Calculated properties

| compound | space group | case | functional | remark | result |
|---|---|---|---|---|---|
| TiBr₄* + SiI₃* → TiBr₃* + SiBrI₃* step on the (111) surface of C54-phase TiSi₂ with Si termination | - | - | optB88-vdW//rev-vdW-DF2 | this method puts whole depositions too far uphill | reaction energy E_rxn, non-interacting separate adsorbates 0.90 eV |
| thiophene adsorbed on bare α-Al2O3(0001) | - | non-dissociative adsorption, θ = 0.73 nm⁻² | r2SCAN+rVV10 | not checked against measurements | E_slab+ads − E_slab − E_ads,free -1.07 eV |
| ligand-exchange equilibrium [NbO(OH)₃(H₂O)₂] + NH₂OH ⇌ [NbO(NH₂OH)(OH)₃(H₂O)] + H₂O in water | - | ligand, in any protonation state: hydroxylamine | ωB97M-V/SMD//B3LYP-D4 with 12 explicit outer waters plus a DLPNO-CCSD(T) correction found without them | not checked against measurements, and ωB97M-V/SMD's mean absolute error on binding constants is 1.8 log units | log K at 25 °C 4.3 |
| wurtzite-structure ZnO with 8.33% of its cation sites occupied by Sr | - | zero stress, one Zn₄₄Sr₄O₄₈ special quasirandom structure (SQS), single-domain | r2SCAN+rVV10 | - | e33^clamped-ion -0.64 C/m²; internal-strain part of the piezoelectric stress constant e33 2.01 C/m²; C33 (clamped-ion) 286 GPa |
| Sc-doped tetragonal (P42/nmc) ZrO₂ with Sc on 6.25% of cation sites and compensating vacancies on 1.56% of O sites | - | lattice-matched to the polar phase's (001) plane under 0% biaxial strain, own minimum-energy orientation, cation disorder from a single Zr₃₀Sc₂O₆₃ SQS | DFT (PBEsol) | the same calculation in r2SCAN+rVV10 missed its lab check | ΔE relative to the polar Pca2_1 film 19.3 meV per formula unit |
| Cr (single atom) / free-standing 1L h-BN with one V_N | - | saddle-point geometry for through-sheet diffusion | r2SCAN+rVV10 | - | structural deformation energy of the sheet 6.29 eV |
| Ir(111) with 1.0 F per nm² on its terrace | - | etch step *Ir + *F → IrF(g) (the Ir is an adatom, and takes F from the terrace), 1.02 nm² cell | RPBE//r2SCAN+rVV10 | not checked against measurements; the open-shell product is less sure | product desorption energy, starting from its lowest-energy adsorption mode found 5.26 eV |
| reaction RuCp2* → Ru(cyclo[CCHCHCHCH])(Cp)* + H* on Ru(0001) precovered with 7.5 NH per nm² | - | slab area 1.59 × 10⁻¹⁴ cm² per cell | optB88-vdW//rev-vdW-DF2 | the same calculation in rev-vdW-DF2 missed its lab check on clean surfaces' barriers | activation energy (Ea) relative to the adsorbed reactant state 0.66 eV |
| the gas-phase dissociative ionization e⁻ + PhCF3 → Ph⁺ + CF3 + 2 e⁻ | - | parent molecule: trifluoromethylbenzene | PBE0-D3(BJ)//ωB97X-D3(BJ) | - | 0 K thermochemical limit for the reaction 12.78 eV |
| gas-phase reaction Sb(CF3)Cl2 → SbCl2 + CF3 | - | - | PBE0-D3(BJ) | - | r(Sb-C), leaving ligand, reactant geometry 2.233 Å; summed Wiberg-Mayer bond order to the departing ligand 0.79; compliance-based force constant of the bond that breaks 178 N/m; total Bader charge of the departing ligand in the reactant complex -0.41 e; bond snapping energy (electronic, unrelaxed fragments) 224 kJ mol⁻¹ |
| Ta(NtBu)(NEt2)3 adsorbed on Si(111), with one H on each top Si atom | - | non-dissociative adsorption, θ = 0.65 nm⁻² | r2SCAN+rVV10 | - | distortion energy of the surface on adsorption 0.01 eV; adsorbate deformation energy 0.03 eV; adsorbate-surface interaction energy relative to the deformed fragments -0.73 eV; non-local van der Waals contribution to the adsorption energy -0.66 eV |
| AlH₂F* → AlHF* + H* on Al/Rh-terminated RhAl(110) | - | - | rev-vdW-DF2 | this method puts whole depositions too far uphill; a bond is so stretched that an adsorbate may be little more than its pieces | reaction energy E_rxn, non-interacting separate adsorbates -0.17 eV |
| AlH₂(CH₃)* fragmentation step giving AlH₂* + CH₃* on a θ-CuAl₂(001) slab terminated by Al | - | - | harmonic transition-state theory on r2SCAN+rVV10//rev-vdW-DF2 | the same calculation in rev-vdW-DF2 missed its lab check on barriers | log10 of the forward rate constant in s⁻¹ at 200 °C 6.8; log10 of the forward rate constant in s⁻¹ at 300 °C 7.7; log10 of the forward rate constant in s⁻¹ at 400 °C 8.3; log10 of the site-normalized backward rate constant in s⁻¹ at unit coverages, 300 °C 10.0; log10 of the fraction of gas-phase collisions with the surface that lead to reaction at 300 °C 0.0 |
| w-AlN:La with La at 25% of cation sites, filling adjacent (0001) cation layers successively | - | mechanically free, Al₃₆La₁₂N₄₈ cell, homogeneous polarity inversion along the layered hexagonal pathway | DFT (r2SCAN) | not checked against measurements | energy of the polarization-reversed state with respect to the starting state, for a fixed dopant arrangement 0.7 meV per formula unit; Ps = ΔP/2 along the c axis 112.8 μC/cm2 |
| phosphosilicate glass with one P to eight Si (modelled as Si32P4O74) | - | one CH4 molecule, at one cell's lowest site, centred 3.19 Å from the nearest atom of the undisturbed glass, closest contact H to O 2.63 Å, at rest | r2SCAN+rVV10 | the glass is a bond-switching model | highest harmonic vibrational wavenumber of the guest in the rigid glass 3140 1/cm; 2nd highest harmonic vibrational wavenumber of the guest in the rigid glass 3130 1/cm; guest harm. vib. freq. (3rd highest, glass fixed) 3120 1/cm; 4th largest harmonic wavenumber of the guest species with the host immobilized 3010 1/cm; 5th largest harmonic wavenumber of the guest species with the host immobilized 1540 1/cm; 6th largest harmonic wavenumber of the guest species with the host immobilized 1540 1/cm |
| reaction HCl* + O* → OH* + Cl* on Rh(111) | - | - | r2SCAN+rVV10//rev-vdW-DF2 | not checked against measurements; the slab's lower magnetic state isn't used | reaction energy E_rxn, non-interacting separate adsorbates -1.45 eV |
| antiparallel bilayer of MoSe2 on WSe2 in AbA AcA stacking | - | anion positions in capital letters, lowest plane first, strained to remove the lattice mismatch | HSE06-D3(BJ) on r2SCAN+rVV10 geometries | not checked against measurements; sensitive to the layer spacing, which this method didn't relax | ΔE relative to AbA BaB stacking 138.09 meV per unit cell |
| near-interfacial V_O in an amorphous SiO₂/InGaZnO₄ bilayer, both layers amorphous | - | 5.5 Å into the amorphous SiO2 from interface 1, total charge 0, reaction: Si-Si + H2 → Si-H + H-Si | RPBE | one path at one site in one model; may include a change elsewhere in the stack; not checked against measurements | energy change from the isolated neutral site and gaseous H₂ to the initial state 0.14 eV; TS energy referenced to the separated reactants, neutral site and gas-phase H₂ 2.56 eV; EFS − E(site⁰) − E(H₂, gas) 0.35 eV |
| 1st TS for Si-O cleavage with HF₂⁻(aq) as the etching species and the Si(OH)₃-OSiH₃ cluster standing in for SiO₂ | - | no further explicit waters, etchant at 1 mol/L, associative path; at this point: Si-F forms | ωB97M-V/SMD//B3LYP-D4 | - | WBI(Si–O_leaving) 0.64; IAO partial charge of the central Si 1.91 e; intrinsic atomic orbital (IAO) charge of the departing oxygen -1.04 e; Wiberg index of the developing Si···F bond 0.21 |
| a free-standing (011) film of 8 cation layers cut from polar orthorhombic (Pca21) HfO2 | - | polar axis c, in-plane lattice relaxed, with areas as cut, bare, faces named by its polarization as cut | one-shot HSE06 on r2SCAN+rVV10 orbitals and geometries | not checked against measurements; the film left that phase as it relaxed, and what it became depends on the search; the k-mesh can miss a band edge | ionization potential E_vac − E_VBM at the positively polarized surface 7.63 eV; IP (P⁻ surface) 7.63 eV; electron affinity χ of the positively poled surface 1.72 eV; electron affinity of the negative polar surface 1.72 eV; calculated Eg (counting any surface states) 5.90 eV |
| Al(N)3 dangling-bond defect near the interfaces of Si₃N₄ with the polar faces of Al₀.₂₅Ga₀.₇₅N | - | 0.7 Å into the Al0.25Ga0.75N from interface 1, the metal face, (0001), of Al0.25Ga0.75N against Si3N4, total charge 0, reaction: among the atoms of Al-H + HF, a step that breaks Al-H and N-H and forms H-H | hybrid DFT (HSE06) | one path at one site in one model; not checked against measurements | EFS − EIS -0.17 eV |
| Y-doped monoclinic ZrO₂ (P21/c) with Y on 6.25% of cation sites and charge-compensating vacancies on 1.56% of O sites | - | lattice-matched to the polar phase's (001) plane under -2% biaxial strain, own minimum-energy orientation, cation disorder from a single Zr₃₀Y₂O₆₃ SQS | DFT (LDA) | not checked against measurements | shortest pseudocubic lattice parameter 4.931 Å; median of the three pseudocubic lattice parameters 5.116 Å; largest of the three pseudocubic cell lengths 5.352 Å |
| *CH₂C(O)CHC(C)O → *CHC(O)CHC(C)O + *H over Mo(111) | - | - | rev-vdW-DF2 | not checked against measurements | reaction energy E_rxn, non-interacting separate adsorbates 0.12 eV |
| cubic cobalt aluminide | Pm-3m | freestanding 0.8 nm thick membrane with (110) surface orientation, made, 4-atomic-layer slab, ordered H adsorption on the top side at a coverage of 8.9 × 10¹⁴ atoms/cm², conduction along [1-10] at 300 K | RPBE on rescaled PBEsol geometries | not checked against measurements | ballistic conductance per unit width at E − EF = -0.2 eV 6.41 G₀/nm; ballistic conductance per unit width at E − EF = -0.1 eV 5.75 G₀/nm; ballistic conductance per unit width at E − EF = +0.1 eV 4.76 G₀/nm; ballistic conductance per unit width at E − EF = +0.2 eV 4.78 G₀/nm |
| hexagonal Zr₅AgIn₃ | P6₃/mcm | geometry optimized at the r²SCAN level | LAK + Boltzmann transport with a constant mean free path | the same calculation in r2SCAN missed its lab check; a component's sign depends on the scattering that is assumed; so anisotropic that a polycrystal's value can lie far from the mean | initial slope dρ_H/dB of the ordinary Hall resistivity for B ∥ a at 295 K (negative if electron-like) -0.334 ×10⁻¹⁰ m³/C; weak-field ordinary Hall constant at 295 K for a c-axis field (positive if hole-like) 5.92 ×10⁻¹⁰ m³/C; orientationally averaged weak-field ordinary Hall coefficient at 295 K 1.75 ×10⁻¹⁰ m³/C |
| the reaction CHCHCHC(C)C* → CHCHCH* + CCC* on Ni/Si-terminated NiSi(111) | - | - | RPBE//rev-vdW-DF2 | not checked against measurements | reaction energy E_rxn, non-interacting separate adsorbates -0.59 eV |
| Ge(100)-(2×1):H with one H per dimer atom | - | reaction BuSH → SBu* + H* (by S-H scission; BuSH = butanethiol), 1.28 nm² of surface per supercell | HSE06-D3(BJ)//r2SCAN+rVV10 | r2SCAN+rVV10 missed its lab check on barriers | barrier height measured from the adsorbed state 1.38 eV; energy of the transition state with respect to the separated reactants 0.86 eV |
| nitrided SiO₂ on Si(110) | - | Si dangling bond (backed by three Si, a centre of the Pb family) near the interface, 0.8 angstroms inside the silicon from interface 1 | DFT (r2SCAN) | one site in one model; the same calculation in HSE06 failed its lab check | disproportionation energy U_eff for 2 D^q → D^(q+1) + D^(q−1), q = 0 0.81 eV |
| alpha-quartz silicon dioxide | P3₂21 | K at an interstitial site | DFT (r2SCAN) | - | QTAIM charge of the K atom with the defect in the +1 charge state 0.84 e |
| amorphous Al₂O₃ film on amorphous InGaZn₄O₇ | - | O atom (bonded to 3 Al at 1.79 to 1.87 Å; 2.1 Å from the defect's centre; 2.0 Å into the amorphous Al2O3 from the interface) at an O vacancy with added 2 H (charge +2; 1.2 Å into the amorphous Al2O3 from the interface) in a stack | PBEsol ΔSCF on HSE06 geometries | atoms' shifts narrowly missed their lab check; one small model of the interface; includes a wider rearrangement of the stack; includes this model's interface dipole | O 1s core-electron binding energy shift (ΔCEBE), zeroed at the interior average of the amorphous InGaZn₄O₇ film without the defect 0.81 eV; oxygen 1s chemical shift excluding final-state screening, referred to the average photoemission line inside the amorphous InGaZn₄O₇ film without the defect -0.49 eV; total minus initial-state O 1s BE shift, both measured from the mean line inside the amorphous InGaZn₄O₇ with the defect absent 1.30 eV |
| Pt_5 cluster on 1L-WS₂ | - | most stable of the structures adsorbed flat | r2SCAN+rVV10 | - | smallest Pt-Pt separation within the cluster 2.55 Å; shortest distance to a surface S atom 2.18 Å; net atomic charge summed over the cluster, Bader method -0.10 e; ms of the cluster (Hirshfeld, net) 1.3 Bohr magnetons; cluster adhesion energy referenced to the unrelaxed gas-phase cluster in its supported shape (positive means bound) 4.17 eV |
| amorphous In₂O₃ | - | O atom (bonded to 3 In at 2.08 to 2.20 Å) (the lower in coupling of 2 such), quenched sample no. 1, free of defects | DFT (r2SCAN) | such values missed their lab check; a learned potential made the glass | ¹⁷O NMR quadrupolar coupling parameter C_Q 2.81 MHz; η (EFG) 0.72 |